Computed values

| Compound | Space group | Method | Remark | Formation energy per atom [eV per atom] |
|---|---|---|---|---|
| BaMnWHfO6 | F-43m, no. 216 | PBE | doubtful: it includes the strain energy of another functional's geometry | -1.9 |
| Cr3Mn3Zn2C2 | P4mm, no. 99 | r²SCAN+rVV10 | doubtful | 0.0 |
| Ca3Ag3AsP2 | P-62c | PET-OMat-S (machine-learned potential) | - | -0.8 |
| ordered InTe0.5S0.5 | Ima2, no. 46 | PBE | - | -0.3 |
| Co2PdSi6 | P-3m1, no. 164 | PBEsol | doubtful: it includes the strain energy of another functional's geometry | -0.4 |
| Ni2GeSi | Pmc21 | WC | doubtful: it includes the strain energy of another functional's geometry | -0.4 |
| PbZnS2 | P3m1 | rev-vdW-DF2 | - | -0.6 |
| ScYAl2O6 | P4/mmm | PBEsol | - | -3.1 |
| HoCoGa3 | Pm-3m, no. 221 | PBE | - | -0.5 |
| Ba3ZrPb2O9 | P4/mmm | r2SCAN | doubtful: it includes the strain energy of another functional's geometry | -2.5 |
| Hf3Co4Ni2Si6 | Fmmm, no. 69 | PW91 | doubtful: it includes the strain energy of another functional's geometry | -0.7 |
| Sn2Zn2S3Se | P3m1, no. 156 | SevenNet-l3i5 (machine-learned potential) | - | -0.5 |